Pnma YF3(101) on P63mc MgTe(10-10) by r2SCAN+rVV10 → work of interfacial separation 0.577 J m-2, d_min (film–substrate) 1.95 Å, interfacial dipole shift -1.40 eV